Calculated properties

When YScGaN3 (space group P3m1, no. 156) (with the lattice vectors of YScInN3) is calculated with DFT-PBEsol, the mean distance to the nearest neighbour is 2.298 Å and the mean distance from the Ga site to its 6 nearest neighbours is 2.272 Å.